| Crystal | System | Method | HOMO energy level (E_HOMO) [eV] | E_LUMO (possibly a diffuse state) [eV] | Solvation energy from a continuum solvent model [kJ mol⁻¹] | Dipole moment about the center of mass [D] |
|---|---|---|---|---|---|---|
| [Ga(OH)4]- in aqueous media | tetrahedral, singlet | ωB97M-V/SMD//B3LYP-D4 with no outer waters | -10.338 | 0.586 | -301.9 | 0.05 |
| aqueous [Ru(SO4)2(H2O)4]⁻ | octahedral, doublet, ligand bound by 2 sulfuryl O; ligand, in any protonation state: sulfate | ωB97M-V/SMD//B3LYP-D4 with no outer waters | -9.537 | -0.975 | -398.7 | 18.98 |